DFT results

* lithium in place of an tantalum atom in amorphous TaB2, site average: r2SCAN meta-GGA (remark: a learned potential made the glass) q_Bader(Li) 0.86 e, Li Bader volume 2.9 Å³, Li magnetic moment 0 Bohr magnetons, minimum interatomic distance to Li 2.19 Å
* hexagonal TaN (tantalum nitride) [P-62m], interstitial Li (Li_i) diffusion: r2SCAN meta-GGA net atomic charge of Li from Bader analysis, lowest-energy state 0.76 e, magnetic moment of Li in the lowest-energy state 0 Bohr magnetons, defect-induced volume change upon relaxation, lowest-energy state 7.1 Å³, shortest Li-N distance in the lowest-energy state 1.63 Å, shortest Li-Ta distance in the lowest-energy state 1.96 Å